HSE gives the (100) surface of FrTl2Cl3 (space group I4/mmm) (7.0 Å film) a calculated minimum direct energy gap of 3.687 eV.
r²SCAN predicts that substitutional mercury on the indium site (6-fold site) in In2Ga2S3Te (space group No. 6) (1 out of 8) has a calculated largest energy gap near the Fermi level of 0.669 eV and a calculated E_LUMO − E_HOMO of 0.000 eV.
r2SCAN+D3(BJ) predicts that Nb3Br8 (space group P-3m1) has an average DOS within approximately ±0.4 eV of the Fermi level of 0.253 states/eV per atom.
GGA-PBEsol predicts that the (010) face of Na2AuCoO4 (space group No. 38) (3.6-Å-thick slab) (remark: not the ground state) has an IP of 3.8 eV.